Simulation summary

1. KWO3F (P21/m, no. 11): r²SCAN net spin moment 0.00 Bohr magnetons per atom
2. Ta4SeS (P4/nmm, no. 129): DFT-LDA net spin moment 0.00 Bohr magnetons per atom
3. LaIr6GeAs3 (P-6m2, no. 187): r²SCAN net spin moment 0.00 Bohr magnetons per atom
4. LuPaZrO6 (C2/c): HSE net spin moment 0.00 Bohr magnetons per atom
5. CaSnSiO5 (C2/c): r2SCAN+rVV10 net spin moment 0.00 Bohr magnetons per atom
6. GeV2MoO10 (P21, no. 4): r2SCAN+U (remark: the magnetic order is undecided) net spin moment 0.00 Bohr magnetons per atom
7. ScIrO4 (P21/c, no. 14): r²SCAN net spin moment 0.00 Bohr magnetons per atom
8. Ba7CuIr8F48 (P1, no. 1): r²SCAN (remark: the magnetic order is undecided) net spin moment 0.14 Bohr magnetons per atom
9. CaPbSe2 (P4/mmm, no. 123): r2SCAN+rVV10 net spin moment 0.00 Bohr magnetons per atom
10. CoPt2 (I4/mmm): r²SCAN net spin moment 0.92 Bohr magnetons per atom
11. KBC7 (Pm, no. 6): r²SCAN net spin moment 0.00 Bohr magnetons per atom
12. MgHf3N (P-3m1): r²SCAN net spin moment 0.00 Bohr magnetons per atom